Formula & System & Functional & Remark & A_iso(⁶⁹Ga) [MHz] & Ga-69 dipolar hyperfine constant A_dip (A∥ = A_iso + 2A_dip) [MHz] \\
\hline
GaN & nearest-neighbor Li_i–Li_Ga pair, charge 0, spin 1/2, about Cs symmetry, nucleus: Ga with 4 N at 1.94 to 1.95 Å, 4.37 Å from the atom with the most spin, mean of 2 alike & HSE & the isotropic part lacks core polarization & -8.65 & 0.95 \\